First-principles data

Q: What does GGA-PBEsol give for RuRh2Ga3 (P4/mmm)?
A: The volume is 13.4 Å³/atom.

Task: estimate the LDA result for a neutral tin monovacancy (V(Sn)) (next to 2 Si and 2 Sn) in orthorhombic Sn3Ge8Si (Pmm2) (24-atom cell, from the pure elements) (remark: doubtful: it includes the strain energy of another functional's geometry).
Answer: defect formation energy 1.87 eV

Task: estimate the PET-MAD-S 1.6 (machine-learned potential) result for CdZnSe2 (Pmn21).
Answer: energy of formation -0.81 eV/atom

Task: estimate the PET-MAD-S 1.6 (machine-learned potential) result for monoclinic Ti6Si2CN2 (C2).
Answer: shear modulus (Hill average) 93.52 GPa, Young's modulus (Hill average) 234.1 GPa, highest zone-centre vibration of the computed cell 556.2 cm⁻¹, Poisson's ratio (Hill average) 0.252, longitudinal speed of sound in a polycrystal 7.951 km/s and transverse speed of sound in a polycrystal 4.581 km/s